Computed values

Compound; Symmetry; System; Method; Conduction band minimum below the vacuum level [eV]
Ca4 Pb1 Te5(110) surface; I4/mmm, no. 139; 9.5 Å slab; HISS; 3.05
In1 Sc1 Te3; Cmc2_1, no. 36; 2D slab, 1 layer thick; r2SCAN meta-GGA; 4.58